Simulation summary

Crystal	Space group	System	Functional	Remark	Change in total cell magnetization due to one vacancy [μB]
La3MnN5	I4/mcm	neutral N vacancy	r²SCAN+rVV10	-	2.99
BiAg<sub>2</sub>KS<sub>3</sub>	P-1	neutral Bi vacancy	r²SCAN+rVV10	-	1
quadruple perovskite CaCu3Mn4O12	Im-3	neutral O vacancy	r²SCAN	-	2
CoBiS	P2<sub>1</sub>3	neutral Bi vacancy	r²SCAN+rVV10	-	1.67
CuLuS<sub>2</sub>	P3m1	neutral Cu vacancy	r²SCAN	-	0.00
Hf<sub>4</sub>BaSe<sub>8</sub>	R-3m	neutral Se vacancy	r²SCAN+rVV10	-	0.00
BaRhSn	P4/nmm	neutral Sn vacancy	r²SCAN	-	-2.17
HfCa<sub>4</sub>N<sub>4</sub>	P-1	neutral Ca vacancy	r²SCAN	unsure	0.00
Ru<sub>15</sub>Sr<sub>16</sub>O<sub>48</sub>	P-1	neutral O vacancy	r²SCAN	-	-1.99
Sn<sub>4</sub>RhBa	Cmcm	neutral Sn vacancy	r²SCAN	-	0.00
PbTeSe<sub>3</sub>	Pnma	neutral Se vacancy	r²SCAN+rVV10	-	0.00
Mn<sub>3</sub>CrP<sub>4</sub>O<sub>16</sub>	Pm	neutral Cr vacancy	r²SCAN+U	-	3.96
Bi<sub>2</sub>Sr<sub>2</sub>S<sub>5</sub>	Pnma	neutral S vacancy	r²SCAN	-	0.00
La2Be2GeO7	P-421m	neutral Be vacancy	r²SCAN	-	0.00
NbTiC<sub>2</sub>	R-3m	neutral C vacancy	r²SCAN	-	0.00
V<sub>2</sub>Ba<sub>2</sub>O<sub>5</sub>	P4/mmm	neutral O vacancy	r²SCAN	-	0.54
ZrSc<sub>3</sub>N<sub>4</sub>	Cmmm	neutral N vacancy	r²SCAN	-	0.00
TcPbO<sub>3</sub>	Imma	neutral O vacancy	r²SCAN	-	0.00
Er<sub>2</sub>BaSe<sub>4</sub>	Pnma	neutral Se vacancy	r²SCAN+rVV10	4f moments left out	0.86
SnAg<sub>2</sub>BaS<sub>4</sub>	I222	neutral Ag vacancy	r²SCAN	-	0.00
Ga<sub>2</sub>Rh<sub>3</sub>La	P6/mmm	neutral La vacancy	r²SCAN	-	0.00
Ce3GeO8	I-42m	neutral Ce vacancy	r²SCAN	-	2
Hf<sub>2</sub>Cs<sub>2</sub>O<sub>5</sub>	C2/m	neutral O vacancy	r²SCAN	-	0.00
TbPO4	I41/amd	neutral Tb vacancy	r²SCAN	4f moments left out	3
Al<sub>2</sub>Si<sub>4</sub>O<sub>12</sub>	P-1	neutral Al vacancy	r²SCAN+rVV10	-	3
cubic perovskite lead(II) titanate	-	neutral O vacancy	r²SCAN	-	0.00
Ba<sub>3</sub>SiO<sub>5</sub> (tribarium silicate)	I4/mcm	neutral O vacancy	r²SCAN	-	0.00
InAg<sub>3</sub>Sr<sub>4</sub>	Pmm2	neutral Sr vacancy	r²SCAN	-	0.00
Ni2BiS	Pmma	neutral S vacancy	r²SCAN	-	0.00
CdMg<sub>2</sub>Se<sub>3</sub>	Cmc2<sub>1</sub>	neutral Mg vacancy	r²SCAN	-	0.00
InRhHf<sub>2</sub>	P4/mmm	neutral Hf vacancy	r²SCAN	-	-3.04
Co<sub>6</sub>Mn<sub>5</sub>Ge	Immm	neutral Co vacancy	r²SCAN	-	2.92